## CdSnPSb in R3m, As substituting for P, 1 in 7
PET-OMat-S (machine-learned potential) results
substitutional energy: -0.08 eV

## SrAg4PbO4 in C2, N substituting for O (N_O) (3-fold site), 1 of 12 replaced
PBE results
substitutional energy: 3.96 eV

## TiCuAl4 in I4/mmm, Ni substituting for Cu (Ni_Cu), 1 of 4 replaced
PBEsol results
substitutional energy: -0.46 eV

## ZrTi5 in P-6m2, Ta substituting for Zr (Ta_Zr), 1 of 4 replaced
PBEsol results
substitutional energy: 0.27 eV